Ni2ZnAl (space group Fm-3m) (gap: HSE06, wavelength: 292, period: 80, width: 24, height: 120) was studied in r2SCAN, with independent particles, where its n (film, λ = 292 nm) equals 2.92 and its film extinction coefficient at 292 nm equals 2.56.